{"formula": "CaLaRh2Al", "sg": "Imm2", "xc": "r2SCAN", "colour CIELAB (L*)": 74, "colour CIELAB (a*)": 2, "colour CIELAB (b*)": -1, "colour CIELAB (C*)": 2}
{"formula": "Ni9InGe2", "sg": "#123", "xc": "r2SCAN", "colour CIELAB (L*)": 86, "colour CIELAB (a*)": -2, "colour CIELAB (b*)": 8, "colour CIELAB (C*)": 9}
{"formula": "ScHf4Rh5", "sg": "#123", "xc": "r2SCAN", "colour CIELAB (L*)": 66, "colour CIELAB (a*)": 15, "colour CIELAB (b*)": 6, "colour CIELAB (C*)": 16}
{"formula": "Sc6Ge2SbTe3", "sg": "#12", "xc": "r2SCAN", "colour CIELAB (L*)": 69, "colour CIELAB (a*)": 3, "colour CIELAB (b*)": 0.00, "colour CIELAB (C*)": 3}
{"formula": "YPt8", "sg": "I4/mmm", "xc": "r2SCAN", "colour CIELAB (L*)": 83, "colour CIELAB (a*)": 2, "colour CIELAB (b*)": 7, "colour CIELAB (C*)": 7}
{"formula": "Ba2LaIn2Bi4", "sg": "C2/m", "xc": "r2SCAN+rVV10", "colour CIELAB (L*)": 73, "colour CIELAB (a*)": -2, "colour CIELAB (b*)": -3, "colour CIELAB (C*)": 3}
{"formula": "LaMgZn2Ge2", "sg": "#164", "xc": "r2SCAN", "colour CIELAB (L*)": 77, "colour CIELAB (a*)": 3, "colour CIELAB (b*)": -3, "colour CIELAB (C*)": 4}
{"formula": "La6In2CO", "sg": "#225", "xc": "r2SCAN", "colour CIELAB (L*)": 77, "colour CIELAB (a*)": 4, "colour CIELAB (b*)": 3, "colour CIELAB (C*)": 5}